First-principles data

clean m-HfO$_2$($\bar{1}$11), F atom (bonded to Hf of the surface) of reacted SiMe3F (split into C3H9Si (on O) and F (on Hf)), adsorbed at a surface density of 0.76 × 10¹⁴ per cm²
functional: r2SCAN ΔSCF on r2SCAN+rVV10 geometries
remark: not checked against measurements; other products may be lower
core-level F 1s binding-energy shift (relative to F bonded to Si in gaseous SiMe3F): -2.68 eV
initial-state part of the F 1s shift (relative to F bonded to Si in gaseous SiMe3F): -0.45 eV
final-state (screening) part of the F 1s shift (relative to F bonded to Si in gaseous SiMe3F): -2.23 eV